Calculated properties

| Crystal | Symmetry | Method | Shear modulus (Hill average) [GPa] | Young's modulus (Hill average) [GPa] | Elastic constant C11 [GPa] | Elastic constant C12 [GPa] | Elastic constant C13 [GPa] | Elastic constant C33 [GPa] |
|---|---|---|---|---|---|---|---|---|
| rhombohedral Cd6S4TeSe | R3, no. 146 | MACE-MPA-0 (machine-learned potential) | 14.30 | 38.74 | 64.08 | 37.22 | 30.30 | 76.58 |